Compound	Symmetry	System	Functional	Remark	Result
melilite-type Y2Be2GeO7	-	electrons in the conduction band	r2SCAN + SOC	-	Seebeck coefficient at 900 K (doping 1e+18 per cm³) -560 μV/K; Seebeck coefficient at 900 K (doping 1e+19 per cm³) -363 μV/K; Seebeck coefficient at 900 K (doping 1e+20 per cm³) -177 μV/K; Seebeck coefficient at 900 K (doping 1e+21 per cm³) -49 μV/K
KMgBi	P4/nmm	electrons in the conduction band	HSE06 + SOC	-	Seebeck coefficient at 900 K (doping 1e+18 per cm³) -221 μV/K; Seebeck coefficient at 900 K (doping 1e+19 per cm³) -148 μV/K
SrAg2O4	I41/a	valence-band holes	r2SCAN + SOC	The undoped crystal's own electrons and holes change the coefficient by 10 μV/K or more up to 10¹⁹ per cm³ at 900 K, and the second set's often at heavier doping and lower temperature too. Those values hang on the gap, and on giving electrons and holes the same relaxation time. r2SCAN usually makes a gap too narrow. HSE06 gives these bands a gap of 2.47 eV; The holes are so heavy that they may hop rather than move in bands, which the calculation assumes	Seebeck coefficient at 900 K (doping 1e+18 per cm³) 377 μV/K; Seebeck coefficient at 900 K (doping 1e+19 per cm³) 681 μV/K; Seebeck coefficient at 900 K (doping 1e+20 per cm³) 493 μV/K; Seebeck coefficient at 900 K (doping 1e+21 per cm³) 295 μV/K
In5S5Br	Pmn21	electrons in the conduction band	r2SCAN + SOC	-	Seebeck coefficient at 900 K (doping 1e+18 per cm³) -646 μV/K; Seebeck coefficient at 900 K (doping 1e+19 per cm³) -449 μV/K; Seebeck coefficient at 900 K (doping 1e+20 per cm³) -253 μV/K; Seebeck coefficient at 900 K (doping 1e+21 per cm³) -84 μV/K
Cu2In2SiS6	Cc	valence-band holes	r2SCAN + SOC	The undoped crystal's own electrons and holes change the coefficient by 10 μV/K or more up to 10¹⁸ per cm³ at 600 K and up to 10¹⁹ at 900 K, and the second set's often at heavier doping and lower temperature too. Those values, of which some even have their sign reversed, hang on the gap, and on giving electrons and holes the same relaxation time. r2SCAN usually makes a gap too narrow. HSE06 gives these bands a gap of 1.69 eV	Seebeck coefficient at 900 K (doping 1e+18 per cm³) -314 μV/K; Seebeck coefficient at 900 K (doping 1e+19 per cm³) 448 μV/K; Seebeck coefficient at 900 K (doping 1e+20 per cm³) 385 μV/K; Seebeck coefficient at 900 K (doping 1e+21 per cm³) 195 μV/K
CsAg3S2	C2/m	valence-band holes	r2SCAN + SOC	The undoped crystal's own electrons and holes change the coefficient by 10 μV/K or more up to 10¹⁸ per cm³ at 600 K and up to 10¹⁹ at 900 K, and the second set's often at heavier doping and lower temperature too. Those values, of which some even have their sign reversed, hang on the gap, and on giving electrons and holes the same relaxation time. r2SCAN usually makes a gap too narrow. HSE06 gives these bands a gap of 1.31 eV	Seebeck coefficient at 900 K (doping 1e+18 per cm³) -2 μV/K; Seebeck coefficient at 900 K (doping 1e+19 per cm³) 480 μV/K; Seebeck coefficient at 900 K (doping 1e+20 per cm³) 320 μV/K; Seebeck coefficient at 900 K (doping 1e+21 per cm³) 134 μV/K
CuAlOSe	P4/nmm	electrons in the conduction band	HSE06 + SOC	-	Seebeck coefficient at 900 K (doping 1e+18 per cm³) 64 μV/K; Seebeck coefficient at 900 K (doping 1e+19 per cm³) 63 μV/K; Seebeck coefficient at 900 K (doping 1e+20 per cm³) 53 μV/K; Seebeck coefficient at 900 K (doping 1e+21 per cm³) -44 μV/K
Na2PtF6 (sodium hexafluoroplatinate(IV))	P321	valence-band holes	HSE06 + SOC	The holes are so heavy that they may hop rather than move in bands, which the calculation assumes	Seebeck coefficient at 900 K (doping 1e+18 per cm³) 817 μV/K; Seebeck coefficient at 900 K (doping 1e+19 per cm³) 620 μV/K; Seebeck coefficient at 900 K (doping 1e+20 per cm³) 421 μV/K; Seebeck coefficient at 900 K (doping 1e+21 per cm³) 217 μV/K